Calculated properties

Crystal  Space group  Theory  Result
Rh5MgY4  P4/mmm, #123  r²SCAN  nearest neighbours (Mg–Rh) 2.80 Å; nearest neighbours (Y–Rh) 2.90 Å
C14H14O2S  Pc  r2SCAN+rVV10  elastic constant (C46) 0.0 GPa
Ba2MgIrO6  Fm-3m  r²SCAN  elastic constant (C11) 222 GPa; elastic constant (C12) 90.0 GPa; elastic constant (C44) 91.6 GPa
zircon-type CrEuO4  -  r²SCAN  interband ε2 (0.5 eV) 11; interband ε2 (0.75 eV) 7.2; interband ε2 (1 eV) 2.4; interband ε2 (1.25 eV) 0.87; interband ε2 (1.5 eV) 0.29; interband ε2 (2 eV) 0.63
C9H5AsS2  P21/c, #14  r2SCAN+rVV10 shifted to the HSE06 gap  refractive index at 589 nm (at 14° from c) 1.97; refractive index at 589 nm (along b) 2.63; refractive index at 589 nm (at 42° from a) 2.68
barium neodymium niobate  Fm-3m, #225  r²SCAN  field gradient Vzz (Ba) 0.00 ×10²¹ V/m²; field gradient Vzz (Nd) 0.00 ×10²¹ V/m²; field gradient Vzz (Nb) 0.00 ×10²¹ V/m²; field gradient Vzz (O) -1.96 ×10²¹ V/m²; field gradient's asymmetry (O) 0.00; quadrupole coupling size (O) 1.21 MHz
Ru3LaSi7  R-3c, #167  r²SCAN  field gradient Vzz (La) 8.30 ×10²¹ V/m²; field gradient's asymmetry (La) 0.00; quadrupole coupling size (La) 41.3 MHz; highest NQR line (La) 8.85 MHz; field gradient Vzz (Ru) -2.93 ×10²¹ V/m²; field gradient's asymmetry (Ru) 0.99
FeCuNa2O4  P2/m, #10  r2SCAN+U  magnetic moment 0.0 μB/atom